Simulation summary

Calculations on Hg4Zn6SeSTe8 (Cm) with DFT-r2SCAN yield a mean Se–neighbor distance (4 nearest neighbors) of 2.640 Å and a mean S–neighbor distance (4 nearest neighbors) of 2.551 Å.
With r2SCAN+rVV10, we obtain for W6SeS3 (Amm2) a mean Se–neighbor distance (4 nearest neighbors) of 2.617 Å.
Calculations on Cu2ZnGa2Se5 (Cm) with DFT-r2SCAN yield a mean Se–neighbor distance (4 nearest neighbors) of 2.429 Å.
With DFT-r2SCAN, we obtain for AgTaSe2S (Cmc21) a mean Se–neighbor distance (4 nearest neighbors) of 2.672 Å.
With DFT-r2SCAN, we obtain for Hg2Zn3SeS3Te (Pm) a mean Se–neighbor distance (4 nearest neighbors) of 2.597 Å and a mean S–neighbor distance (4 nearest neighbors) of 2.473 Å.
With DFT-HSE06, we obtain for Sn2TeSeO10 (C2) a mean Se–neighbor distance (4 nearest neighbors) of 1.645 Å.
With DFT-r2SCAN, we obtain for Sc5SiSe4S (C2/m) a mean Se–neighbor distance (4 nearest neighbors) of 2.734 Å and a mean S–neighbor distance (4 nearest neighbors) of 2.588 Å.
With DFT-HSE06, we obtain for Cd3Zn2Se5 (Cm) a mean Se–neighbor distance (4 nearest neighbors) of 2.585 Å.
With DFT-PBEsol, we obtain for Hg2SeS (Cm) a mean Se–neighbor distance (4 nearest neighbors) of 2.644 Å and a mean S–neighbor distance (4 nearest neighbors) of 2.559 Å.
Calculations on Hg3Zn3Se2S2Te2 (Cm) with DFT-HSE06 yield a mean Se–neighbor distance (4 nearest neighbors) of 2.619 Å and a mean S–neighbor distance (4 nearest neighbors) of 2.505 Å.
Calculations on HgZnSSe (Cm) with DFT-HSE06 yield a mean Se–neighbor distance (4 nearest neighbors) of 2.572 Å.
With DFT-HSE06, we obtain for MgCu2SiS2TeSe (Cm) a mean Se–neighbor distance (4 nearest neighbors) of 2.446 Å and a mean Te–neighbor distance (4 nearest neighbors) of 2.600 Å.
Calculations on Li2MgSnSe4 (Pc) with DFT-r2SCAN yield a mean Se–neighbor distance (4 nearest neighbors) of 2.561 Å.
Calculations on Ag4Ge2S4TeSe (Cm) with DFT-HSE06 yield a mean Se–neighbor distance (4 nearest neighbors) of 2.612 Å and a mean Te–neighbor distance (4 nearest neighbors) of 2.719 Å.
Calculations on MgAgInSeS2 (Cm) with DFT-r2SCAN yield a mean Se–neighbor distance (4 nearest neighbors) of 2.593 Å and a mean S–neighbor distance (4 nearest neighbors) of 2.507 Å.
With DFT-PBEsol, we obtain for Cu2Mn2Ga2Se5S (P1) (remark: not the ground state) a mean Se–neighbor distance (4 nearest neighbors) of 2.450 Å.
Calculations on Li2AlGaTeSe3 (P1) with DFT-PBEsol yield a mean Se–neighbor distance (4 nearest neighbors) of 2.486 Å.
Calculations on Mg2Cd2Te3Se (C2) with DFT-HSE06 yield a mean Se–neighbor distance (4 nearest neighbors) of 2.644 Å and a mean Te–neighbor distance (4 nearest neighbors) of 2.813 Å.
With DFT-r2SCAN, we obtain for Li2In4Bi2SeS3 (C2) a mean Se–neighbor distance (4 nearest neighbors) of 2.619 Å and a mean S–neighbor distance (4 nearest neighbors) of 2.514 Å.
Calculations on Hg3TeSe2 (Pm) with DFT-r2SCAN yield a mean Se–neighbor distance (4 nearest neighbors) of 2.702 Å and a mean Te–neighbor distance (4 nearest neighbors) of 2.817 Å.
Calculations on Pd4Ge4Se3S (P1) with DFT-r2SCAN yield a mean Se–neighbor distance (4 nearest neighbors) of 2.540 Å.
Calculations on AgLiCdSiSe3S (P1) with DFT-r2SCAN yield a mean Se–neighbor distance (4 nearest neighbors) of 2.533 Å.
With DFT-PBEsol, we obtain for Hg2Zn4S2Te3Se (Cm) a mean Se–neighbor distance (4 nearest neighbors) of 2.592 Å and a mean Te–neighbor distance (4 nearest neighbors) of 2.659 Å.
Calculations on Ag2In2SSe3 (C2) with DFT-HSE06 yield a mean Se–neighbor distance (4 nearest neighbors) of 2.641 Å.